the gas-phase reaction SnMe3(SiMe3) → SnMe3 + SiMe3 / PBE0-D3(BJ) / bond dissociation enthalpy at 298 K 275.3 kJ/mol / reaction entropy at 298 K and 1 bar 170 J/(mol K)